Calculated properties

## cubic ZnS, H at the S position (H_S)
DFT (r2SCAN) results
distance from the H atom to its nearest neighbour, Zn (charge -1): 1.68 Å
displacement of the H atom from the lattice site (charge -1): 1.32 Å